DFT results

Within DFT (r2SCAN), the (001) surface of Li4PH [I41/a] (6.0 Å film) is found to have a z_max − z_min of the slab's atomic positions of 4.575 angstrom and a shortest nearest-neighbor distance of 1.816 angstrom. Within DFT-PBE, Si-site Sb (next to 4 Si) in ordered Si₀.₅Ge₀.₅ [#187] (1 in 16) is found to have a substitutional energy of 0.72 eV. Within DFT-PBE, CoIrNi₆Ge₄Si₄ [#6] is found to have a ΔEf of -0.41 eV/atom. Within DFT (LDA), Hf₂ZrS₄TeSe [#8] is found to have an average volume per atom of 23.2 Å^3/atom. A (101̄0)-oriented surface of HfCoGa [#189] (17.9 Å film) was studied in DFT-PBEsol, where its average nearest-neighbor distance ⟨dNN⟩ equals 2.514 angstrom, its z_max − z_min of the slab's atomic positions equals 16.21 angstrom and its shortest nearest-neighbor distance equals 2.432 angstrom. Fe4Pt4NiPd3 [P1] was studied in DFT-PBEsol, where its density of states within about 0.4 eV of the Fermi energy equals 0.908 states/eV per atom, its spin polarisation of the electronic states near the Fermi level equals -48.71 % and its highest spin magnetic moment among all atomic sites equals 3.064 μB. Within DFT-PBEsol, ordered Hf₀.₅Zr₀.₅O₂ [#65] is found to have a ΔEf of -3.56 eV/atom. A neutral Sn-on-S antisite in Ta₃SnS₆ [#193] (40-atom cell) was studied in vdW-DF2, where its density of states within about 0.4 eV of the Fermi energy equals 0.324 states/eV per atom.